Simulation summary

Sc<sub>2</sub>S<sub>2.65</sub>Se<sub>0.35</sub> in #70, random alloy | r²SCAN | formation energy: -2.17 eV per atom
Cu<sub>2</sub>InAlTe<sub>4</sub> in #82, iron substitutional on copper (Fe<sub>Cu</sub>), site 2c at 0 0.5 0.25, in the growth that favours it most | r2SCAN+rVV10 with HSE06 band edges | formation energy at the VBM for charge state +1: 0.12 eV | formation energy at the VBM for charge state 0: 0.73 eV | formation energy at the VBM for charge state -1: 2.71 eV
Ni2MnIn in Fm-3m, (111) surface, ending in half a plane of Mn over Ni | r²SCAN | local moment on the manganese atoms nearest the surface: 4.03 μ_B | local moment on the nickel atoms nearest the surface: 0.41 μ_B
Ga<sub>x</sub>Mo<sub>1−x</sub>As (x = 0.633) in #216, random alloy | r²SCAN (remark: The cell didn't keep the structure that is given, since its atoms moved up to 1.0 Å from their sites, so its values are those of a distorted form) | cell volume per atom: 22.4 Å³ per atom
Ti<sub>3</sub>N in #167, (10-10) slab, terminated by Ti<sub>3</sub>N over Ti<sub>3</sub>N | r²SCAN | directionally averaged tensile surface stress: 1.8 N/m
ScZrN<sub>2</sub> in #123, (1 0 0) slab, terminated by a half-occupied layer of ZrN over ScN | r²SCAN | workfunction: 1.95 eV
Bi<sub>2</sub>Si<sub>3</sub>O<sub>9</sub> in #176, aluminum substitutional on silicon (Al<sub>Si</sub>), in the growth that favours it most | r2SCAN with HSE06 band edges (remark: further charges may be stable) | formation energy at the VBM for charge state +1: 2.46 eV | formation energy at the VBM for charge state 0: 1.72 eV | formation energy at the VBM for charge state -1: 2.73 eV
ZnCr<sub>2</sub>Te<sub>4</sub> in #227, (1 0 0) slab, terminated by Zn over 2 Te | r2SCAN+rVV10 | workfunction: 4.82 eV
2H-WSe<sub>2</sub> in #194, magnesium substitutional on tungsten (Mg<sub>W</sub>) | HSE06 (remark: further charges may be stable) | (0/-) defect level above the top of the valence band: 0.34 eV | (0/-) defect level below the bottom of the conduction band: 1.18 eV | (-/2-) defect level above the top of the valence band: 1.17 eV | (-/2-) defect level below the bottom of the conduction band: 0.35 eV
PdVS<sub>2</sub> in #187, (10-11) slab, terminated by S over Pd | r²SCAN | workfunction: 5.31 eV
La<sub>2</sub>Ni<sub>2</sub>Al in #15, (1 1 0) slab, terminated by a half-occupied layer of La over Ni | r²SCAN | directionally averaged tensile surface stress: 1.5 N/m
CaPdAl in #57, (0 0 1) slab, terminated by a half-occupied layer of Al over CaPd | r²SCAN | outward shift δz of outer Al atoms with respect to mid-slab: -0.27 Å
Ca2BiGaO6 in P21/c, Tm on Ca's site, in equilibrium with the phases into which the crystal would decompose | r2SCAN with HSE06 band edges (remark: further charges may be stable) | defect formation energy at mid-gap: -0.21 eV
Ba<sub>2</sub>AgAuP<sub>2</sub> in #187, (0001) slab, terminated by a half-occupied layer of Ba over AgP | r2SCAN+rVV10 | workfunction: 1.62 eV
Mg<sub>4</sub>TiN<sub>4</sub> in #2, aluminum substitutional on titanium (Al<sub>Ti</sub>) | r2SCAN with HSE06 band edges (remark: further charges may be stable) | number of singly occupied orbitals in the 0 charge state: 1 | number of singly occupied orbitals in the -1 charge state: 0.00
LaScGe in I4/mmm, (101) surface, ending in half a plane of Sc over La | r²SCAN | directionally averaged tensile surface stress: 1.3 N/m
AmSe<sub>2</sub>I<sub>2</sub> in #2 | r2SCAN+rVV10 | smallest selenium–selenium separation d<sub>min</sub>: 2.28 Å | nearest-neighbour Am–Se distance: 2.97 Å | nearest-neighbour Am–I distance: 3.12 Å
garnet Y<sub>3</sub>Al<sub>5</sub>O<sub>12</sub>, V<sub>O</sub>-mediated N<sub>O</sub> diffusion, +1 charge state | RPA+ on r2SCAN's orbitals (remark: this method missed its lab check) | energy barrier for migration in three dimensions: 1.56 eV
corundum (Al<sub>2</sub>O<sub>3</sub>), carbon substitutional on aluminum adjacent to a hafnium substitutional on aluminum (C<sub>Al</sub>–Hf<sub>Al</sub>) | PBE0 (remark: C_Al–Hf_Al(0) has rearranged away from the named sites) | E<sub>bind</sub> (energy released on pairing) for C<sub>Al</sub><sup>-</sup> + Hf<sub>Al</sub><sup>+</sup> → (C<sub>Al</sub>-Hf<sub>Al</sub>)<sup>0</sup>: 1.98 eV
C<sub>9</sub>H<sub>7</sub>BrCuN<sub>3</sub>O<sub>2</sub> in #2, (1 0 3) slab, terminated by 2 H (out of C<sub>3</sub>H<sub>2</sub>) over O (out of O<sub>2</sub>NH), C<sub>2</sub>NHBr (out of C<sub>3</sub>N<sub>2</sub>HBr), a half-occupied layer of C, CN (out of C<sub>3</sub>N<sub>2</sub>HBr), ONH (out of O<sub>2</sub>NH), 3 C (out of C<sub>3</sub>H<sub>2</sub>) and CuH | r2SCAN+rVV10 | E<sub>SS</sub> − E<sub>V</sub> (filled surface states): 0.20 eV | directionally averaged tensile surface stress: 0.0 N/m
UCr<sub>6</sub>P<sub>4</sub> in #187, (11-20) slab, terminated by P over 2 Cr | r²SCAN | workfunction: 3.95 eV
BSe in #160 | r2SCAN+rVV10 | exfoliation energy per unit area: 17.2 meV/Å^2 | E<sub>exfol</sub>/atom: 39 meV atom⁻¹ | monolayer ionization energy: 5.89 eV | electron affinity of the monolayer: 2.92 eV
MgF<sub>2</sub> in #60, (1 1 0) slab, terminated by F over Mg, from the bulk band edges | HSE06 | electron affinity χ: 1.19 eV
cubic ZrOS, niobium substitutional on zirconium (Nb<sub>Zr</sub>) | r2SCAN with HSE06 band edges | emission linewidth at 300 K for hole capture by the 0 charge state: 0.44 eV